First-principles data

Within LDA, the (010) face of CoB (cobalt monoboride) (No. 62) (9.1 Å thick film) is found to have an electron work function of 5.64 eV.
Within PBE0@PBE, a sheet of PtSe₈Sn₃ (No. 12) (2L) is found to have an electron affinity χ of 4.54 eV.